First-principles data

Formula; Case; Functional; Remark; Solution energy at the most stable site (relative to the free gas, negative if bound, median of 5 cells) [eV]
sp²-hybridized amorphous BN; one Kr atom; PBE0-D3(BJ) on r2SCAN+rVV10 geometries; "not checked against measurements; the glass is a bond-switching model"; -0.20